DFT results

cubic CMgTi$_{3}$ (No. 221)
functional: r²SCAN
phonon-limited resistivity at 300 K: 32.8 μΩ cm

orthorhombic AgV$_{3}$ (No. 65)
functional: PBEsol
phonon-limited resistivity at 300 K: 36.0 μΩ cm

CaLaGaSi (Amm2)
functional: r²SCAN
phonon-limited resistivity at 300 K: 50.1 μΩ cm

tetragonal MoTaW$_{6}$ (No. 123)
functional: r²SCAN
phonon-limited resistivity at 300 K: 5.7 μΩ cm

cubic InIr$_{7}$ (No. 225)
functional: r²SCAN
phonon-limited resistivity at 300 K: 8.9 μΩ cm

tetragonal Sb$_{3}$Ti$_{2}$Zn (No. 115)
functional: PBEsol
phonon-limited resistivity at 300 K: 38.4 μΩ cm

orthorhombic C$_{2}$HfN$_{2}$Zr$_{3}$ (No. 47)
functional: r²SCAN
phonon-limited resistivity at 300 K: 14.7 μΩ cm

trigonal MoNbW (No. 156)
functional: PBEsol
phonon-limited resistivity at 300 K: 4.0 μΩ cm

rhombohedral AlAu$_{2}$Sr (No. 166)
functional: PBEsol
phonon-limited resistivity at 300 K: 12.2 μΩ cm

hexagonal Cu$_{4}$V$_{3}$ (No. 191)
functional: PBEsol
phonon-limited resistivity at 300 K: 39.4 μΩ cm

Al3RhRu3Mo (Amm2)
functional: PBEsol
phonon-limited resistivity at 300 K: 29.9 μΩ cm

trigonal NiRu$_{2}$ (No. 164), +2.4% (0001) biaxial strain, out-of-plane dimension fixed
functional: PBEsol
phonon-limited resistivity at 300 K: 19.7 μΩ cm

Ru6GeSi2 (P-6)
functional: r²SCAN
phonon-limited resistivity at 300 K: 106.4 μΩ cm

Ta2GeSi3 (C2)
functional: PBEsol
phonon-limited resistivity at 300 K: 27.0 μΩ cm
observed: TaGe0.5Si1.5 (alloy, P6222): resistivity 73 μΩ cm (298 K)

CaCu2Sn (R-3m)
functional: PBEsol
phonon-limited resistivity at 300 K: 18.6 μΩ cm

SrAu2In (R-3m)
functional: PBEsol
phonon-limited resistivity at 300 K: 16.7 μΩ cm

tetragonal Pd$_{6}$ScZr (No. 123)
functional: PBEsol
phonon-limited resistivity at 300 K: 8.5 μΩ cm

tetragonal AuIn$_{3}$Pd$_{2}$ (No. 123)
functional: PBEsol
phonon-limited resistivity at 300 K: 15.0 μΩ cm

Ru2AuAl3 (Cmmm)
functional: r²SCAN
phonon-limited resistivity at 300 K: 5.8 μΩ cm

tetragonal Mo$_{2}$Ta$_{3}$V (No. 123)
functional: r²SCAN
phonon-limited resistivity at 300 K: 14.3 μΩ cm

rhombohedral Ba$_{2}$GeNi (No. 160), at the lattice parameters of Ba$_{2}$PdGe
functional: r²SCAN
remark: doubtful
phonon-limited resistivity at 300 K: 98.3 μΩ cm

trigonal C$_{6}$NbTa$_{2}$Ti$_{3}$ (No. 164)
functional: r²SCAN
phonon-limited resistivity at 300 K: 18.6 μΩ cm

orthorhombic Pd$_{2}$VW (No. 65)
functional: r²SCAN
phonon-limited resistivity at 300 K: 20.2 μΩ cm

Al (Fm-3m), +1.12% shear strain between [001] and [110]
functional: r²SCAN
phonon-limited resistivity at 300 K: 2.2 μΩ cm
observed: unstrained Al (fcc, Fm-3m): resistivity 2.67 μΩ cm (293 K)